At the DFT (PBE) level, Pd on the Li site (Pd(Li)) (3-fold site) in Hf1 Li2 O6 W1 (space group R3) (1 of 8 replaced) shows an energy of substitution of 5.48 eV.
At the PET-OMat-S (machine-learned potential) level, Ti on the Sc site (Ti(Sc)) in Hf3 Sc1 (space group P6_3/mmc) (1 of 6 replaced) shows an energy of substitution of 0.17 eV.
At the DFT (PBEsol) level, Ni on the Cu site (Ni(Cu)) in Cu1 Ga1 I4 (space group I-4) (1 of 5 replaced) (remark: doubtful) shows an energy of substitution of 0.91 eV.
At the rVV10 level, Al on the Zr site (Al(Zr)) (next to 3 S and 3 Se) in S1 Se1 Zr1 (space group P1) (1 of 12 replaced) shows an energy of substitution of 2.86 eV.